Simulation summary

cubic TaFe5 [F-43m]
functional: r²SCAN
d ln M/d ln V: 0.91
bulk modulus −V(∂P/∂V): 180 GPa

trigonal Ca9Sn3N2 [P-3m1]
functional: r²SCAN
d ln M/d ln V: -0.15
bulk modulus −V(∂P/∂V): 44.0 GPa

orthorhombic CrCo2B4 [Immm]
functional: r²SCAN
d ln M/d ln V: 4.70
bulk modulus −V(∂P/∂V): 294 GPa

trigonal NiMnSbO6 [P-31c]
functional: r2SCAN+U
d ln M/d ln V: 0.38
bulk modulus −V(∂P/∂V): 152 GPa

Co2FeAl [P4/mmm]
functional: r²SCAN
d ln M/d ln V: 0.40
bulk modulus −V(∂P/∂V): 198 GPa

HoCo12B6 [R-3m]
functional: r²SCAN
remark: 4f moments left out
d ln M/d ln V: 1.71
bulk modulus −V(∂P/∂V): 221 GPa

Sc2ZrCoCu2Al3 [Amm2]
functional: r²SCAN
d ln M/d ln V: 3.48
bulk modulus −V(∂P/∂V): 114 GPa

Sr8MgIn2 [Immm]
functional: r²SCAN
d ln M/d ln V: 2.05
bulk modulus −V(∂P/∂V): 17.5 GPa

CuRu2(P2O7)2 [P-1]
functional: r²SCAN
d ln M/d ln V: 0.05
bulk modulus −V(∂P/∂V): 64.4 GPa

cubic TaMn4Zn [F-43m]
functional: r²SCAN
d ln M/d ln V: 2.11
bulk modulus −V(∂P/∂V): 123 GPa

monoclinic Hf2VTe4 [C2/m]
functional: r2SCAN+rVV10
d ln M/d ln V: 1.34
bulk modulus −V(∂P/∂V): 60.5 GPa

orthorhombic ScRu3Al2 [Cmmm]
functional: r²SCAN
d ln M/d ln V: 14.6
bulk modulus −V(∂P/∂V): 185 GPa

trigonal SrBiPtO6 [P312]
functional: r²SCAN
d ln M/d ln V: 0.06
bulk modulus −V(∂P/∂V): 83.4 GPa

monoclinic Mn2RhIr6 [C2/m]
functional: r²SCAN
d ln M/d ln V: 1.10
bulk modulus −V(∂P/∂V): 273 GPa

tetragonal Ta4MnPt5 [P4/mmm]
functional: r²SCAN
d ln M/d ln V: 0.54
bulk modulus −V(∂P/∂V): 243 GPa

Mn3As2 [Cmc21]
functional: r²SCAN
d ln M/d ln V: 0.54
bulk modulus −V(∂P/∂V): 60.5 GPa